Simulation summary

crystal	space group	functional	energy of mixing from ZrTiO4 and ZrSnO4 in the I-4m2 structure [meV/atom]	highest zone-centre vibration of the computed cell [cm⁻¹]
orthorhombic Zr2TiSnO8	C222	DFT (PBEsol)	1.148	797.2